Calculated properties

NbW3C2N2 (Pmm2), +2% biaxial strain in the (001) plane
functional: DFT (PBEsol)
electronic DOS in a window of about ±0.2 eV centered on the Fermi energy: 0.242 states/eV per atom
strain energy: 21.64 meV per atom
average in-plane normal stress (+ tensile, − compressive): 16.36 GPa

beta′-AgMg
functional: DFT (PBE)
electronic DOS in a window of about ±0.2 eV centered on the Fermi energy: 0.288 states/eV per atom
direction-averaged ω<sub>p</sub>: 8.395 eV
ρ<sub>0λ</sub> averaged over transport directions: 9.306 10⁻¹⁶ Ω m²

rhombohedral As (R-3m, no. 166)
functional: PBE+D3
electronic DOS in a window of about ±0.2 eV centered on the Fermi energy: 0.432 states/eV per atom
average Fermi velocity: 15.86 10⁵ m/s

monoclinic TiZrGe<sub>2</sub> (P2/m, no. 10)
functional: DFT (PBEsol)
electronic DOS in a window of about ±0.2 eV centered on the Fermi energy: 0.517 states/eV per atom
average Fermi velocity: 3.506 10⁵ m/s
direction-averaged ω<sub>p</sub>: 3.933 eV
ρ<sub>0λ</sub> averaged over transport directions: 15.75 10⁻¹⁶ Ω m²

hexagonal Os<sub>3</sub>LuB<sub>2</sub> (P6/mmm, no. 191), -1.6% biaxial strain parallel to (10-10)
functional: r2SCAN+SOC
electronic DOS in a window of about ±0.2 eV centered on the Fermi energy: 0.511 states/eV per atom

δ′-NbN (P63/mmc), +3% uniaxial strain along [0001]
functional: DFT (PBE)
electronic DOS in a window of about ±0.2 eV centered on the Fermi energy: 0.192 states/eV per atom
average Fermi velocity: 4.130 10⁵ m/s
strain energy: 15.93 meV per atom
uniaxial stress (tension positive): 15.85 GPa

AuCu3-type Sn<sub>3</sub>La, +1.5% [001] uniaxial strain
functional: DFT (LDA)
remark: doubtful
electronic DOS in a window of about ±0.2 eV centered on the Fermi energy: 0.609 states/eV per atom
average Fermi velocity: 5.969 10⁵ m/s

trigonal AlGa<sub>3</sub>P<sub>2</sub>Sb<sub>2</sub> (P3m1, no. 156), lattice fixed to that of Ga<sub>3</sub>AlP<sub>2</sub>As<sub>2</sub>
functional: DFT (PBEsol)
electronic DOS in a window of about ±0.2 eV centered on the Fermi energy: 0.092 states/eV per atom

trigonal GaCuS<sub>2</sub> (P3m1, no. 156)
functional: DFT (LDA)
electronic DOS in a window of about ±0.2 eV centered on the Fermi energy: 0.095 states/eV per atom

monoclinic CoFe<sub>3</sub>B<sub>4</sub> (Pm, no. 6), -3.6% uniaxial deformation along [010], cell otherwise fixed
functional: DFT (PBEsol)
electronic DOS in a window of about ±0.2 eV centered on the Fermi energy: 0.655 states/eV per atom
spin polarization P close to the Fermi level: -71.29 %
maximum local spin moment: 1.182 Bohr magnetons
uniaxial stress (tension positive): -19.01 GPa

BaVO2S (Pmm2), +2.25% uniaxial strain along [010]
functional: DFT (PBE)
electronic DOS in a window of about ±0.2 eV centered on the Fermi energy: 0.442 states/eV per atom
spin polarization P close to the Fermi level: 88.92 %
maximum local spin moment: 0.915 Bohr magnetons
uniaxial stress (tension positive): 1.134 GPa

cubic Al<sub>4</sub>RhIr<sub>3</sub> (Im-3m, no. 229)
functional: DFT (r2SCAN)
remark: doubtful
electronic DOS in a window of about ±0.2 eV centered on the Fermi energy: 0.229 states/eV per atom